Calculated properties

Crystal & Space group & System & Method & Remark & Result \\
\hline
orthorhombic TaWMo & Fmm2, orthorhombic & - & PET-MAD-S 1.6 (machine-learned potential) & - & formation energy -0.06 eV/atom \\
monoclinic NbSnS$_{4}$ & C2/m, monoclinic & isolated sheet, 1 layer & GGA-PBE & - & density of states within about 0.2 eV of the Fermi energy 0.455 states/eV per atom \\
titanium(II) selenide (TiSe) & - & (001)-oriented film, about 9 Å thick & DFT-LDA & - & workfunction 4.27 eV \\
trigonal Ba$_{5}$Ta$_{2}$Nb$_{2}$O$_{15}$ & P$\bar{3}$m1, trigonal & - & SevenNet-l3i5+D3(BJ) (machine-learned potential) & - & formation energy -3.01 eV/atom \\
monoclinic Au$_{2}$ZnCd & P2/m, monoclinic & - & WC & - & density of states within about 0.4 eV of the Fermi energy 0.295 states/eV per atom \\
cubic Cd$_{4}$Se$_{3}$S & P$\bar{4}$3m, cubic & indium incorporated on the cadmium sublattice ($\mathrm{In_{Cd}}$), 1 in 16 & r²SCAN & - & a 6.096 angstrom; average distance from the dopant site to its 4 nearest neighbors 2.622 angstrom; change in average atomic volume 1.107 % \\
monoclinic Pb$_{2}$SnSiCl$_{12}$ & C2, monoclinic & - & PET-OMAD-S+D3(BJ) (machine-learned potential) & doubtful: the cell and its end members may not have kept one structure & energy of mixing ΔE$_{mix}$ (reference states: PbSiCl$_{6}$ and PbSnCl$_{6}$, both in space group P312) -0.291 meV per atom \\
FeCl2 & R-3m & sheet, 2 layers & LDA (VWN) & - & density of states within about 0.2 eV of the Fermi energy 0.829 states/eV per atom; spin polarization around the Fermi energy -100 %; maximum spin magnetic moment on a single atom 3.491 μ_B \\